First-principles data

## Sr6Sb2AsSe (No. 14)
r2SCAN+rVV10 results
calculated Eg: 0.0 eV